optB88-vdW gives a hexagonal Sc₃Ru₂PdIn₃(10-10) slab (P-62m) (6.6 Å thin film) (remark: doubtful: it includes the strain energy of another functional's geometry) a surface energy of 1.45 J/m2.
HSE06 hybrid DFT gives the (110) surface of Ta2Mo3 (P4/mmm) (9.0 Å film) (remark: doubtful: it includes the strain energy of another functional's geometry) a surface energy of 3.06 J/m2.
GGA-PBEsol predicts that a tetragonal Y₃Pd₂(100) slab (P4/mbm) (15.4 Å thin film) has a surface energy of 1.29 J/m2.
MACE-MPA-0 (machine-learned potential) predicts that the (11-20) surface of RhCo3Pt (R3m) (5.2 Å film) has a surface energy of 2.16 J/m2.
GGA-PBEsol predicts that a monoclinic Au₃InAl(001) slab (P2₁/m) (16.1 Å thin film) has a surface energy of 0.74 J/m2.
SevenNet-0 (machine-learned potential) predicts that the (110) surface of Co7Pt3 (C2/m) (14.0 Å film) has a surface energy of 2.12 J/m2.
MACE-MPA-0+D3(BJ) (machine-learned potential) gives a trigonal RbTlS(11-20) slab (P3m1) (4.3 Å thin film) a surface energy of 0.32 J/m2.
r2SCAN meta-GGA gives a trigonal HfTiInN(11-20) slab (P-3m1) (7.9 Å thin film) a surface energy of 1.83 J/m2.
HSE06 hybrid DFT predicts that an orthorhombic Zn₃In(001) slab (Cmcm) (8.4 Å thin film) (remark: doubtful: it includes the strain energy of another functional's geometry) has a surface energy of 0.56 J/m2.
HSE06 hybrid DFT gives a monoclinic Zn₂ZrF₈(001) slab (C2/m) (12.8 Å thin film) a surface energy of 0.08 J/m2.
DFT-LDA gives a tetragonal VNi₂Ga(110) slab (P4/mmm) (5.6 Å thin film) (remark: doubtful: it includes the strain energy of another functional's geometry) a surface energy of 2.35 J/m2.
DFT-LDA gives a tetragonal PdCu₂(001) slab (I4/mmm) (17.8 Å thin film) (remark: doubtful: it includes the strain energy of another functional's geometry) a surface energy of 2.10 J/m2.
MACE-MPA-0 (machine-learned potential) predicts that a tetragonal ErSF(100) slab (P4/nmm) (3.7 Å thin film) (remark: not the ground state) has a surface energy of 0.40 J/m2.
r2SCAN meta-GGA predicts that a tetragonal V₄GaGe(110) slab (P4/mmm) (8.9 Å thin film) has a surface energy of 1.78 J/m2.
GGA-PBEsol predicts that a tetragonal Cu₂CoBr₄(101) slab (I-42m) (4.9 Å thin film) has a surface energy of 0.13 J/m2.
HSE06 hybrid DFT predicts that a tetragonal RuRh₈(100) slab (I4/mmm) (8.0 Å thin film) (remark: doubtful: it includes the strain energy of another functional's geometry) has a surface energy of 2.55 J/m2.
SevenNet-l3i5 (machine-learned potential) gives a monoclinic NaLiZnSe₂(010) slab (C2/m) (8.1 Å thin film) a surface energy of 0.39 J/m2.
r2SCAN meta-GGA predicts that the (10-11) surface of HfV6Sn6 (P6/mmm) (12.4 Å film) has a surface energy of 1.50 J/m2.
PET-MAD-S 1.6 (machine-learned potential) predicts that the (110) surface of MgY2Sc (P4/mmm) (12.4 Å film) has a surface energy of 1.05 J/m2.
HSE06 hybrid DFT predicts that a rhombohedral Rh₃In₄(0001) slab (R-3m) (14.5 Å thin film) (remark: doubtful: it includes the strain energy of another functional's geometry) has a surface energy of 1.06 J/m2.
HSE06 hybrid DFT gives the (100) surface of LaScP (I4/mmm) (6.3 Å film) (remark: doubtful: it includes the strain energy of another functional's geometry) a surface energy of 1.02 J/m2.
HSE06 hybrid DFT gives an orthorhombic CaScNi₂Al₄(010) slab (Amm2) (6.0 Å thin film) (remark: doubtful: it includes the strain energy of another functional's geometry) a surface energy of 1.58 J/m2.
r2SCAN+SOC predicts that a tetragonal HfNb₂N(100) slab (P4/nmm) (9.7 Å thin film) (remark: doubtful: it includes the strain energy of another functional's geometry) has a surface energy of 2.40 J/m2.
GGA-PBEsol gives the (10-10) surface of Rb3Na2AuSb2 (R-3m) (8.3 Å film) a surface energy of 0.47 J/m2.